compound & case & method & min. d(H···H) between adsorbate and inhibitor [Å] & precursor Hf height above the top non-hydrogen atom of the undisturbed layer [Å] & total Bader charge of the adsorbed molecule [e] \\
\hline
clean Ru(0001) surface & (cyclopentadienyl)tris(dimethylamido)hafnium adsorbed on a full inhibitor layer of butanal (bound by butanal → C4H7O* + ½ H2; 3.8 per nm²), supercell area of 1.57 nm² & r²SCAN+rVV10 & 1.96 & 2.5 & 0.03 \\